Relaxed structures from a DFT study of an O vacancy near the interface of amorphous SiO2 on β-Ga2O3(010)

They can include metastable forms and reference structures, such as a clean host or a free molecule. Learned potentials proposed many of the starting structures, and made any amorphous part.

A periodic cell (Ga128O351Si80, charge +1, net moment 1 μB), relaxed in HSE06:
559
Lattice="9.5114 11.2917 0 -14.9839 11.2917 0 0 0 24.9266" pbc="T T T"
O 1.211 3.099 0.133
O -1.519 14.393 0.127
O -2.312 2.737 0.449
O -3.502 5.135 0.352
O -5.035 14.032 0.435
O -6.221 16.426 0.36
Ga -5.527 5.104 0.53
Ga -2.478 6.737 0.476
O -4.627 10.507 0.526
O 7.615 10.502 0.534
Ga -8.249 16.387 0.532
Ga -5.214 18.04 0.501
Ga 0.218 4.542 0.579
Ga -2.515 15.836 0.571
Ga -10.872 12.19 0.683
Ga 1.378 12.207 0.669
O -7.647 7.04 0.79
O 4.6 7.032 0.787
O -3.842 8.079 0.78
O -8.24 9.62 0.808
O 3.998 9.613 0.818
O -8.862 12.651 0.825
O 3.375 12.65 0.833
O -9.722 15.464 0.781
O 2.52 15.466 0.796
O -6.587 19.369 0.791
O 1.121 6.101 0.894
O -1.608 17.386 0.915
O 0.532 8.793 0.991
Ga -6.663 10.403 0.986
Ga 5.577 10.391 0.998
Ga -14.407 11.224 1.018
Ga -2.146 11.232 1.01
O -12.768 11.954 1.032
O -0.509 11.97 1.027
O -2.229 20.068 0.975
Ga 2.881 6.414 1.208
Ga 0.149 17.709 1.227
O -1.506 6.822 2.045
O -4.248 18.114 2.073
O -0.721 4.14 2.178
Ga 0.409 7.453 2.215
Ga 2.903 9.55 2.231
Ga -9.331 9.554 2.225
O -2.232 9.809 2.196
O -3.457 15.437 2.172
Ga -2.327 18.747 2.22
O -4.984 21.094 2.206
O 0 1.185 2.321
O -5.324 5.909 2.28
O -2.725 12.484 2.316
Ga -10.53 15.123 2.298
Ga 1.724 15.133 2.323
O -8.06 17.195 2.282
Ga -2.495 3.411 2.39
Ga -6.583 7.23 2.399
Ga 5.659 7.217 2.397
O 6.332 8.942 2.378
O -5.905 8.952 2.368
O -10.453 10.96 2.359
O 1.792 10.964 2.361
Ga -7.889 12.845 2.405
Ga 4.354 12.84 2.411
O -11.207 13.418 2.38
O 1.046 13.428 2.385
O -7.143 14.531 2.385
O 5.102 14.525 2.391
Ga -5.232 14.712 2.388
O 3.159 5.139 2.495
O -9.812 7.729 2.508
O 2.435 7.716 2.506
Ga -3.976 9.097 2.483
O -6.622 11.504 2.506
O 5.614 11.493 2.519
Ga -13.1 13.064 2.475
Ga -0.848 13.078 2.47
O 0.437 16.445 2.523
Ga -6.723 20.377 2.499
Ga 0.278 4.312 3.742
O -3.003 4.834 3.736
Ga -2.373 6.578 3.682
Ga -1.078 9.951 3.709
Ga -2.463 15.612 3.74
Ga -5.106 17.87 3.722
Ga -3.828 21.231 3.718
Ga -1.017 0.892 3.788
O -2.223 2.269 3.831
Ga -5.006 4.592 3.751
O 0.866 6.066 3.843
O 0.04 8.516 3.791
O -8.283 9.653 3.838
Ga -3.746 12.201 3.784
O -4.956 13.571 3.829
O -1.21 14.281 3.847
Ga -7.749 15.878 3.758
O -5.743 16.126 3.751
O -2.707 19.8 3.794
O 1.523 2.974 3.851
O 4.719 6.939 3.924
O -7.512 6.951 3.933
O -3.634 7.906 3.852
O 3.949 9.642 3.851
Ga -6.466 10.23 3.936
Ga 5.769 10.218 3.948
O 7.813 10.443 3.887
O -4.416 10.455 3.872
O -12.71 11.693 3.899
O -0.458 11.708 3.899
Ga -10.68 11.978 3.884
Ga 1.567 11.987 3.879
O -8.866 12.615 3.926
O 3.38 12.616 3.933
O -9.572 15.292 3.884
O 2.686 15.298 3.905
O -1.862 17.359 3.856
O -6.383 19.187 3.869
Ga 2.866 6.334 3.988
Ga 0.143 17.634 4.017
O -0.052 1.087 5.348
Ga -2.524 3.441 5.349
O -0.698 4.058 5.287
O -5.217 5.72 5.345
O -1.455 6.74 5.271
O -2.039 9.723 5.306
O -2.785 12.397 5.348
Ga -13.203 12.996 5.348
Ga -0.955 13.019 5.342
Ga -5.271 14.751 5.349
O -3.439 15.356 5.285
O -4.193 18.028 5.315
O -4.795 21.005 5.311
O 3.142 5.101 5.426
Ga -6.457 7.069 5.437
Ga 5.76 7.053 5.438
Ga 0.363 7.367 5.352
O -9.889 7.636 5.423
O 2.345 7.626 5.428
O 6.333 8.838 5.394
O -5.893 8.857 5.377
Ga -3.888 9.127 5.373
Ga -9.265 9.399 5.355
Ga 2.969 9.396 5.37
O -10.506 10.745 5.398
O 1.732 10.749 5.398
Ga 4.397 12.749 5.444
Ga -7.854 12.751 5.441
O -11.224 13.275 5.384
O 1.031 13.29 5.394
O -7.23 14.497 5.355
O 5.027 14.491 5.36
Ga -10.591 15.037 5.405
Ga 1.674 15.054 5.436
O -7.986 17.001 5.352
Ga -2.365 18.653 5.356
Ga -6.636 20.395 5.393
O -6.648 11.371 5.455
O 5.581 11.351 5.472
O 0.437 16.417 5.469
O -2.272 2.196 6.812
O 1.533 2.867 6.834
Ga 0.323 4.236 6.799
Ga -5.007 4.501 6.85
O -3.014 4.728 6.813
Ga -2.485 6.51 6.769
O -3.668 7.909 6.827
O -5.022 13.51 6.816
O -1.202 14.186 6.825
Ga -2.424 15.549 6.799
O -5.772 16.031 6.827
Ga -5.199 17.8 6.846
O -6.41 19.178 6.846
Ga -1.053 0.843 6.859
O 0.896 5.994 6.897
Ga 2.891 6.254 6.933
O 0.118 8.471 6.938
O 3.925 9.54 6.942
O -8.291 9.558 6.915
Ga -1.049 9.881 6.857
Ga -6.446 10.133 6.91
Ga 5.786 10.107 6.923
O -4.408 10.415 6.88
O 7.82 10.387 6.898
O -12.692 11.639 6.902
O -0.446 11.662 6.904
Ga -10.718 11.895 6.923
Ga 1.527 11.916 6.905
Ga -3.791 12.171 6.862
O -8.905 12.494 6.929
O 3.345 12.501 6.934
Ga -7.769 15.787 6.861
O -1.827 17.293 6.902
O -2.618 19.766 6.916
Ga -3.8 21.157 6.861
O -7.438 6.855 6.973
O 4.74 6.852 6.957
O -9.616 15.202 6.963
O 2.663 15.218 6.992
Ga 0.196 17.573 6.989
Ga -2.492 3.318 8.314
O -0.679 3.954 8.306
O -1.515 6.631 8.333
Ga -3.917 9.114 8.326
Ga -13.206 12.96 8.292
Ga -0.972 12.993 8.277
O -7.275 14.385 8.336
O 5.025 14.364 8.335
Ga -5.258 14.637 8.319
O -3.418 15.252 8.308
Ga -6.659 20.354 8.35
O -0.018 0.967 8.378
O 3.123 5.019 8.404
O -5.098 5.682 8.392
O -9.884 7.584 8.429
O -5.918 8.832 8.397
O 6.298 8.797 8.413
O -2.048 9.629 8.393
O -6.688 11.335 8.423
O 5.54 11.301 8.439
O -2.762 12.281 8.387
O -7.95 16.96 8.4
O -4.231 17.923 8.412
Ga -2.374 18.519 8.437
O -4.801 20.913 8.395
Ga -6.386 7.009 8.502
Ga 5.767 6.998 8.502
Ga 0.323 7.204 8.462
O 2.294 7.574 8.505
Ga 2.917 9.349 8.481
Ga -9.294 9.35 8.452
O -10.516 10.725 8.491
O 1.706 10.737 8.476
Ga -7.944 12.663 8.482
Ga 4.314 12.654 8.481
O -11.235 13.26 8.472
O 1.019 13.304 8.468
O 0.443 16.382 8.485
Ga -10.538 15.031 8.584
Ga 1.73 15.083 8.619
Ga -2.635 6.385 9.749
O -3.763 7.828 9.746
O -5.699 15.86 9.746
O -2.145 2.057 9.806
O 1.418 2.738 9.817
Ga 0.258 4.143 9.847
O -2.9 4.557 9.779
O -4.908 13.403 9.829
O -1.303 14.047 9.805
Ga -2.453 15.472 9.834
O -6.477 19.078 9.763
Ga -4.837 4.322 9.87
O 0.889 5.863 9.922
Ga 2.823 6.164 9.873
Ga -6.461 10.147 9.866
Ga 5.742 10.102 9.876
O 7.795 10.327 9.884
O -4.442 10.374 9.874
Ga 1.444 12.018 9.923
Ga 8.539 11.988 9.926
Ga -3.729 12.056 9.942
Ga -7.669 15.659 9.887
O -1.82 17.181 9.922
Ga -5.283 17.67 9.904
Ga -3.816 20.979 9.948
O -7.408 6.875 10.007
O 4.674 6.875 9.976
O -8.305 9.598 9.979
O 3.879 9.577 10.017
Ga -1.09 9.707 9.957
O -12.712 11.464 9.982
O -0.458 11.464 9.982
Ga -10.789 11.96 9.985
O -8.978 12.501 10.009
O 3.268 12.496 9.999
Ga 0.181 17.584 9.987
O -2.789 19.507 10.026
O -0.204 8.122 10.134
O -9.537 15.427 10.098
O 2.833 15.424 10.089
O 5.137 14.331 11.217
O -7.151 14.4 11.228
Ga -2.521 3.057 11.315
Ga -6.878 5.719 11.347
O -9.85 7.553 11.328
Ga -4.127 8.791 11.291
Ga -13.226 12.904 11.27
Ga -0.974 12.925 11.258
Ga -5.275 14.513 11.291
O 0.793 16.349 11.347
Ga -6.88 20.048 11.288
O -0.695 3.791 11.429
O 3.383 5.163 11.381
O -4.837 5.724 11.364
O -2.361 9.61 11.387
O -11.401 13.196 11.398
O 0.865 13.156 11.404
O -3.387 15.12 11.41
O -7.807 17.025 11.392
Ga -9.728 17.088 11.371
O -5.084 20.862 11.384
O 6.264 9.116 11.49
O -5.932 9.174 11.53
O -6.845 11.418 11.487
O 5.39 11.375 11.496
O 0.051 0.803 11.587
O -2.188 6.383 11.582
Ga 3.002 9.024 11.619
Ga -9.184 9.214 11.581
O -2.677 12.126 11.594
Ga 4.226 12.806 11.562
Ga -8.014 12.855 11.563
Ga -2.134 18.455 11.646
O -5.184 17.412 11.71
Ga -0.312 7.032 11.793
O -10.637 10.391 11.807
O 1.521 10.17 11.852
Ga -11.562 14.843 12.153
Ga 0.703 14.801 12.193
Si -3.682 6.278 12.431
O 1.615 3.189 12.529
Si -2.27 10.786 12.505
O -1.103 14.452 12.528
Si -6.618 17.537 12.483
Si -4.997 22.042 12.491
Si 5.521 10.123 12.576
Si -6.699 10.192 12.587
O -2.139 16.972 12.749
O -2.777 19.799 12.709
Si 0.244 4.091 12.785
O 0.44 5.67 12.767
O -4.004 7.781 12.81
Si -2.446 15.427 12.761
O -6.867 19.076 12.819
O -2.418 2.199 12.903
O -0.273 8.453 12.884
O -12.966 11.074 12.855
O -0.729 11.052 12.896
O -5.17 13.633 12.88
O 4.115 9.515 12.982
O -8.097 9.558 12.98
Si 0.457 9.861 13.043
Si -11.709 9.959 12.982
O -9.101 12.841 12.979
O 3.163 12.854 12.992
O -7.029 6.195 13.11
O 5.028 6.298 13.127
O -3.442 5.269 13.659
O -3.255 10.457 13.69
O 1.822 15.035 13.744
O -10.392 15.07 13.676
O -5.954 21.713 13.699
O 6.426 10.593 13.804
O -5.842 10.685 13.834
O -6.563 16.613 13.796
O -0.414 3.406 14.081
O -3.125 14.775 14.063
Si -9.274 13.845 14.179
Si 3.027 13.885 14.174
Si -1.738 2.486 14.318
Si 4.524 5.4 14.324
Si -4.466 13.884 14.289
Si 1.835 16.687 14.312
O 4.352 14.742 14.382
O 1.014 9.932 14.55
O -11.211 10.018 14.515
O -7.911 14.555 14.564
Si 7.771 10.824 14.655
Si -4.484 10.912 14.664
O 2.978 5.516 14.814
O 0.291 16.908 14.757
Si -3.893 4.307 14.893
O -4.194 12.451 15.013
Si -6.725 15.557 14.996
O 8.044 12.36 15.054
O -2.696 3.334 15.295
O -5.395 14.73 15.291
O -9.95 13.144 15.435
O 2.499 13.161 15.485
O -6.741 5.437 15.595
O 1.269 7.455 15.632
O -9.469 16.726 15.563
O -1.436 18.825 15.586
Si -11.011 9.146 15.862
Si 1.224 9.071 15.895
O 7.677 9.882 15.939
O -4.571 9.966 15.949
Si -0.382 17.669 16.044
Si 2.319 6.297 16.094
O -4.263 5.105 16.229
O -5.255 7.456 16.386
O -7.083 16.255 16.396
O -7.947 18.683 16.43
O 2.638 9.52 16.525
O -9.606 9.598 16.51
Si -5.597 5.916 16.627
O 5.16 9.213 16.573
O -7.081 9.321 16.586
O 3.585 7.076 16.747
O -8.638 7.16 16.716
Si -8.376 17.166 16.673
Si 6.723 8.915 16.804
Si -5.525 8.98 16.797
O 0.111 9.444 16.998
O -12.131 9.491 16.975
O 0.435 12.79 17.032
Si -10.351 13.307 16.977
Si 1.961 13.312 16.987
O 1.637 5.23 17.127
O -11.859 12.754 17.083
O -1.061 16.593 17.075
Si 3.8 8.628 17.183
Si -8.442 8.709 17.17
O -10.295 14.861 17.429
O 2.027 14.864 17.434
O -9.367 12.485 17.959
O 2.872 12.46 18.009
O -6.034 5.571 18.15
O -8.904 16.895 18.178
O 0.823 1.865 18.316
O -1.886 13.151 18.286
O -1.69 2.122 18.39
O -5.268 9.108 18.364
O 6.947 9.103 18.37
Si -0.355 12.692 18.443
O -4.417 13.378 18.37
O -3.405 10.928 18.48
O 8.794 10.942 18.469
Si -12.643 12.672 18.49
O -6.97 13.278 18.534
O 5.277 13.265 18.531
Si -12.279 9.675 18.58
Si -0.026 9.672 18.595
Si -1.597 16.776 18.621
Si 1.098 5.443 18.667
Si 2.616 15.629 18.747
O -3.205 16.671 18.73
O -0.511 5.362 18.754
O 3.697 8.608 18.801
O -8.542 8.668 18.788
Si -9.714 15.621 18.752
Si -0.494 1.19 18.924
Si -3.199 12.477 18.912
O -1.11 18.271 18.94
O 1.602 6.936 18.97
O -1.201 8.681 19.046
O -12.72 11.159 18.989
O -0.408 11.183 18.955
O -3.912 19.939 19.028
Si -2.952 2.651 19.235
Si -8.436 13.033 19.169
Si 3.823 13.018 19.196
Si -5.669 13.94 19.214
O -2.838 4.256 19.341
O -5.527 15.542 19.298
O -10.925 9.451 19.431
Si -4.383 9.969 19.366
Si 7.847 9.96 19.362
O 1.318 9.416 19.452
O -11.868 13.61 19.54
O 0.415 13.639 19.491
Si -9.88 8.235 19.601
Si 2.355 8.193 19.619
O -8.874 14.537 19.604
O 3.409 14.53 19.63
O 1.437 16.107 19.733
O 1.615 4.422 19.819
O -1.058 15.753 19.762
O -10.879 16.082 19.759
Si -4.379 16.54 19.84
Si -1.68 5.252 19.869
O -2.408 6.654 20.113
O -5.129 17.93 20.095
Si -4.859 19.496 20.238
O -6.273 20.231 20.233
Si 2.995 3.736 20.322
Si -2.133 8.22 20.258
O -3.551 8.949 20.269
O -5.304 10.852 20.349
Si 0.311 15.055 20.278
O 6.931 10.821 20.371
O -8.533 12.017 20.408
O 3.743 12 20.432
O -3.267 12.447 20.548
O -0.558 1.14 20.559
O -5.652 13.418 20.748
O 6.569 13.395 20.758
O -9.579 7.848 21.121
O 2.658 7.816 21.141
Si -4.759 12.143 21.188
Si 7.465 12.122 21.201
O -0.997 4.84 21.293
O -3.704 16.121 21.267
O -4.177 19.887 21.645
O -1.428 8.616 21.651
Si -9.226 11.684 21.839
Si 3.023 11.668 21.848
O -10.742 12.224 21.84
O 1.513 12.224 21.826
O 0.507 14.696 21.843
O -11.771 14.687 21.886
O -9.013 10.12 22.169
O 3.227 10.1 22.168
Si -9.377 8.593 22.535
Si 2.868 8.575 22.544
O -4.874 11.876 22.727
O 7.355 11.867 22.742
Si -3.86 15.508 22.736
O -0.252 2.865 22.847
Si -1.141 4.208 22.754
Si -11.551 13.293 22.778
Si 0.709 13.309 22.752
O -2.992 14.151 22.842
O -5.446 15.153 22.942
O -2.723 3.833 22.95
O -8.434 12.526 22.965
O 3.812 12.501 22.98
O -13.073 12.73 22.978
O -0.814 12.753 22.959
O -8.156 7.746 23.235
O 4.094 7.733 23.24
Si -1.872 8.724 23.181
Si -4.614 20.007 23.178
O -10.71 8.435 23.436
O -3.412 9.313 23.371
O -6.154 20.598 23.375
O 1.539 8.43 23.453
O -1.907 7.273 23.827
Si -1.965 13.403 23.843
O -4.647 18.566 23.847
Si 0.763 2.105 23.854
O -3.585 20.995 23.931
O -5.878 6.258 24.049
O -0.848 9.703 23.953
O -0.846 5.011 24.125
O -3.543 16.318 24.097
O -8.6 17.549 24.055
Si -6.947 7.429 24.224
Si 5.306 7.42 24.226
O -10.914 13.491 24.215
O 1.346 13.503 24.192
O -6.01 8.799 24.288
O 6.233 8.797 24.296
Si -3.238 3.738 24.45
Si -7.959 12.882 24.419
Si 4.281 12.874 24.429
O 4.762 14.448 24.399
O -7.473 14.457 24.393
Si -5.96 15.039 24.441
O -0.151 0.882 24.52
Si -11.539 9.431 24.462
Si 0.716 9.438 24.471
O -10.701 10.769 24.477
O 1.547 10.779 24.469
O -2.873 12.173 24.509
Ga -4.77 12.258 24.455
Ga 7.466 12.251 24.469
Si -4.439 9.108 24.57
Si -7.179 20.396 24.577
O -6.634 11.965 24.77
O 5.605 11.96 24.792
